Q: What does rev-vdW-DF2//r2SCAN+rVV10 give for the removal of one surface atom as TiF4(g) on anatase TiO₂(001) after O-to-F exchange of 5.5 O atoms/nm² (2 F per O removed), starting from the clean surface (1.28 nm² cell) (remark: not checked against measurements; an upper bound; the starting surface has a lower form)?
A: The removal energy (at the easiest site found, with any ligands taken from the surface) is 2.99 eV.